Simulation summary

rev-vdW-DF2 run on Ni(iPr-dad)2 adsorbed on Al/Ni-terminated NiAl(110) precovered with 8.5 H per nm², 1.64 nm² cell, iPr-dad: 1,4-diisopropyl-1,4-diazabutadiene finished: length of the longest C-C bond within the adsorbed species = 1.53 angstrom, Ni-N bond length of the adsorbed species = 1.90 angstrom, largest C-N bond length inside the adsorbate = 1.48 angstrom